1. threefold-coordinated Si atom (neighbors Ge, O and Si) with Br added near the interface of HfO₂/SiO₂ on Si₀.₇₅Ge₀.₂₅(001) biaxially strained to match Si, interface 1 (upper (001) face of Si₀.₇₅Ge₀.₂₅ under SiO₂), 0.6 Å into Si₀.₇₅Ge₀.₂₅: r2SCAN (remark: one site in one model; the site was built around H, so may be tight; a lower structure may be missing; not checked against measurements) Eb(Br) at constant q = 0 (vs. free Br atom, Eb > 0 means bound) 3.13 eV, binding energy with respect to free atomic bromine (positive if favorable) for a Fermi level at the Si₀.₇₅Ge₀.₂₅ valence band edge 3.13 eV, Eb vs. free Br atom (EF = Ev + Eg/2 in Si₀.₇₅Ge₀.₂₅, > 0 if bound) 3.13 eV, E_bind(Br) (isolated-atom reference, exothermic positive, EF = E_CBM of Si₀.₇₅Ge₀.₂₅) 3.13 eV
2. Si dangling bond (backed by three O) with added Br near the interface of SiO2 on Si(001), depth in a-SiO₂ = 3.1 Å, relative to interface 1: HISS (remark: one site in one model; the site was built around H, so may be tight; a lower structure may be missing; not checked against measurements) Eb(Br) at constant q = 0 (vs. free Br atom, Eb > 0 means bound) 4.29 eV, Br detachment energy to a free atom (electron chemical potential at the Si valence band top, positive if bound) 3.87 eV, dissociation energy to release a free Br atom with the Fermi level at midgap of Si (positive if bound) 4.29 eV, Eb vs. free Br atom (EF = EC of Si, positive if bound) 4.29 eV
3. Si dangling bond (backed by two Si and one O) with added Br near the interface of HfO2/SiO2 on Si(001), 0.6 Å deep in Si, interface 1, top SiO₂/Si(001) interface: HSE06 (remark: one site in one model; the site was built around H, so may be tight; a lower structure may be missing; not checked against measurements) Eb(Br) at constant q = 0 (vs. free Br atom, Eb > 0 means bound) 2.99 eV, Br detachment energy to a free atom (electron chemical potential at the Si valence band top, positive if bound) 2.58 eV, dissociation energy to release a free Br atom with the Fermi level at midgap of Si (positive if bound) 2.99 eV, Eb vs. free Br atom (EF = EC of Si, positive if bound) 2.99 eV